DFT results

When bis(acetylacetonato)dioxomolybdenum adsorbed on a full inhibitor layer of butanethiol (bound by BuSH → C4H9S* + ½ H2; 5.6 per nm²) on clean TiN(100) (supercell area of 1.78 nm²) is calculated with transition-state theory on r2SCAN+rVV10 (remark: not checked against measurements; its electronic state is in doubt; the reference layer relaxed to a lower form; with estimated vibrations), the log10 k_des (k_des in s⁻¹) for desorption of the intact molecule at 150 °C is 12.5.

When the reaction Ru(PhEt)(Et-chd) → Ru(PhEt)* + Et-chd (Ru(PhEt)(Et-chd) = (1-ethyl-1,4-cyclohexadiene)(ethylbenzene)ruthenium) at a full inhibitor layer of (dimethylamino)trimethylsilane (bound by SiMe3(NMe2) + H* → SiC3H9* + C2H7N; 2.8 per nm²), less one molecule per cell, on amorphous SiO2 with 4.1 OH/nm² (supercell area of 1.45 nm²) is calculated with rev-vdW-DF2//r2SCAN+rVV10 (remark: not checked against measurements; from a constrained structure, not a true saddle; one patch of a glass that a learned potential made; the constraint may raise the top; the slab has a lower form; the true top may be higher), the transition-state energy relative to the separated reactants is 2.22 eV, the activation barrier from the adsorbed state is 3.00 eV and the ΔETS = ETS(with inhibitor) − ETS(without inhibitor), best site on each surface is 1.81 eV.

When the reaction O-H* + Ru(PhEt)(Et-chd) → O-Ru(PhEt)(Et-chd·H)* (Ru(PhEt)(Et-chd) = (1-ethyl-1,4-cyclohexadiene)(ethylbenzene)ruthenium) on wurtzite CoO(0001) with 5.7 bridging OH per nm² (a model of cobalt's native oxide) (1.40 nm² cell, gas at 10 Pa) is calculated with transition-state theory on r2SCAN+rVV10 (remark: this method missed its lab check on sticking probabilities; a lower path may exist; crowded by its periodic images; the product can fall back, so it assumes a further step that takes 1 s; with estimated vibrations), the log10(r_net / s⁻¹) per site at 150 °C, competing reactions neglected is -7.7, the log10(r_net / s⁻¹) per site at 250 °C, competing reactions neglected is -8.9, the log10(r_net / s⁻¹) per site at 350 °C, competing reactions neglected is -9.7 and the log10(r_net / s⁻¹) per site at 450 °C, competing reactions neglected is -10.2.

We ran transition-state theory on optB88-vdW//r2SCAN+rVV10 on the reaction MoO2Cl2 → MoO2Cl* + Cl* at a full inhibitor layer of butanethiol (bound by BuSH → C4H9S* + H*; 3.6 per nm²), less one molecule per cell, on bare Si-Co-Si-terminated CoSi2(111) surface (lateral cell area 1.10 nm², under 10 Pa of gas) (remark: not checked against measurements; the product can fall back, so it assumes a further step that takes 1 s; with estimated vibrations) and found that its log10(r_net / s⁻¹) per site at 250 °C, competing reactions neglected is -2.5, its log10(r_net / s⁻¹) per site at 400 °C, competing reactions neglected is -2.1 and its log10(r_net / s⁻¹) per site at 550 °C, competing reactions neglected is -4.0.